Compound & Space group & Case & Theory & Result \\
\hline
ordered Na0.25Li0.75H & #47 & +1.5% biaxial strain in (100), no Poisson relaxation & DFT-PBE & softest optical mode frequency at q = 0 (negative if unstable) 155.2 cm⁻¹; direction-averaged optical dielectric constant 3.801; directionally averaged long-wavelength refractive index 1.950 \\
Ga3O4 & #227 & - & DFT-PBE & formation enthalpy -1.60 eV atom⁻¹ \\